| formula | case | theory | remark | magnesium–vacancy separation for the 6 closest magnesium atoms [Å] |
|---|---|---|---|---|
| periclase (MgO) | vacant O lattice site, charge state +2 | r²SCAN | a lower structure may have been missed; this charge state may not be the stable one | 2.29 |